Computed values

crystal & space group & system & method & result \\
\hline
Hf₅BN₄ & I4/m, tetragonal & single silicon impurity atom & PBEsol & heat of solution of Si on N's site 1.88 eV; heat of solution of Si on N's site at saturation 3.78 eV; change of volume by one atom of Si on N's site 13.4 Å³ \\
CrWV₂ & Immm, orthorhombic & - & r2SCAN & adsorption energy of H by r2SCAN -1.18 eV; adsorption energy of S by r2SCAN -3.71 eV; adsorption energy of H less that of S by r2SCAN 2.53 eV \\